Computed values

| formula | space group | case | theory | remark | result |
|---|---|---|---|---|---|
| FeRuN4 | P21212 | - | PBEsol | - | density of states within about 0.4 eV of the Fermi level 0.710 states/eV per atom |
| AgCo2Ni5 | P2, No. 3 | under biaxial strain of +0.75% in the (001) plane | r2SCAN | - | density of states within about 0.2 eV of the Fermi level 0.960 states/eV per atom; spin polarisation near the Fermi level -71.43 %; largest spin moment on one atom 2.014 μB; energy relative to the unstrained cell 1.399 meV/atom; mean in-plane stress, positive in tension 2.837 GPa |
| Au2Ga2LaPd | P-3m1, No. 164 | - | LDA | - | density of states within about 0.2 eV of the Fermi level 0.404 states/eV per atom |
| AlCa5Mg4 | P4/mmm, No. 123 | - | HSE06 | - | energy of formation -0.10 eV/atom |
| Au6HfMn | C2/m, No. 12 | - | PBEsol | without LO-TO splitting | top optical phonon 166 cm-1 |
| AlMo3 | Fm-3m, No. 225 | - | EAM (force field) | - | volume 16.3 Å³/atom |
| Ag3AuTi3 | Cmcm, No. 63 | Cmcm ordering, 56% unlike pairs | PBEsol | - | density of states within about 0.4 eV of the Fermi level 0.667 states/eV per atom; spin polarisation near the Fermi level 8.03 %; largest spin moment on one atom 0.310 μB |
| Pt2Se5TeTi | Cm, No. 8 | same cell size and shape as ZrPt2Se5Te | LAK | - | calculated band gap 0.42 eV |